Calculated properties

When Ta4W4SiCN4 (C222) is calculated with MACE-MPA-0 (machine-learned potential), the formation energy is -0.3 eV per atom.